First-principles data

When a surface Zn atom (bonded to 3 O, and to S of the adsorbate; 1.5 Å below the adsorbate-free surface's top heavy atom; one of 2 alike) beside reacted H2S (split into SH (on Zn) and H (on O)) on bare a-InGaZnO4 surface (θ = 0.86 nm⁻²) is calculated with HSE06 ΔSCF on r2SCAN+rVV10 geometries (remark: its lab check passed, but had no case like this; one small patch, and a learned potential made the glass; other products may be lower), the core-level Zn 2p3/2 binding-energy shift (relative to the substrate's own line) is 0.24 eV.